Calculated properties

[PBEsol] C2 Nb1 Si1 (P3m1, no. 156), uniaxial [1-100] strain of +1.5%: atomic volume = 12 Å^3/atom
[rigid-ion Morse (force field)] titanium orthosilicate (TiSiO4) (P-3m1, no. 164): atomic volume = 20 Å^3/atom